We ran r2SCAN+rVV10 on CeSeCl in P2₁/c and found that its total magnetic moment per atom is 0.33 Bohr magnetons per atom.
We ran r2SCAN+U on the rubidium calcium neptunium bromide RbCa₂NpBr₈ in P2/m and found that its total magnetic moment per atom is 0.33 Bohr magnetons per atom.
When MnCo intermetallic in Imma is calculated with DFT-r2SCAN, the total magnetic moment per atom is 2.63 Bohr magnetons per atom.
We ran r2SCAN+U+rVV10 on Fe₂InI₆Cl₂ in P1 and found that its total magnetic moment per atom is 0.00 Bohr magnetons per atom.
When MoNi₁₂Ga₃ intermetallic in P4/mmm is calculated with DFT-r2SCAN, the total magnetic moment per atom is 0.08 Bohr magnetons per atom.
When the lanthanum cobalt silicide LaCo₆Si₄ in P6̄m2 is calculated with DFT-r2SCAN, the total magnetic moment per atom is 0.00 Bohr magnetons per atom.
We ran DFT-r2SCAN on the silver magnesium chromium oxide AgMgCr₂O₈ in C2/m and found that its total magnetic moment per atom is 0.00 Bohr magnetons per atom.
When the hafnium vanadium germanide Hf₃V₂Ge₃ in P6₃/mcm is calculated with DFT-r2SCAN, the total magnetic moment per atom is 0.00 Bohr magnetons per atom.
When HgNpGeI₆ in P312 is calculated with r2SCAN+rVV10, the total magnetic moment per atom is 0.00 Bohr magnetons per atom.
When HfZrCuZn intermetallic in F4̄3m is calculated with DFT-r2SCAN, the total magnetic moment per atom is 0.00 Bohr magnetons per atom.
We ran r2SCAN+rVV10 on the rubidium silver plutonium selenide Rb₂Ag₂PuSe₄ in C2/m and found that its total magnetic moment per atom is 0.00 Bohr magnetons per atom.
When RbUTiTe5 in Pmma is calculated with r2SCAN+rVV10, the total magnetic moment per atom is 0.00 Bohr magnetons per atom.
We ran r2SCAN+rVV10 on Tl3Pu2HfS6 in C2/m and found that its total magnetic moment per atom is 0.92 Bohr magnetons per atom.
When the palladium rhenium chloride PdReCl₆ in C2/m is calculated with r2SCAN+rVV10, the total magnetic moment per atom is 0.00 Bohr magnetons per atom.
We ran r2SCAN+U+rVV10 on the thallium manganese bromide TlMn₃Br₈ in R3̄m and found that its total magnetic moment per atom is 1.22 Bohr magnetons per atom.
We ran r2SCAN+rVV10 on the barium tin nitride Ba₆SnN₂ in C2/c and found that its total magnetic moment per atom is 0.00 Bohr magnetons per atom.